crystal	space group	theory	bulk modulus [GPa]
antiperovskite Er3AlC	-	r2SCAN	90
Ti3NbC4	Pm-3m	r2SCAN	278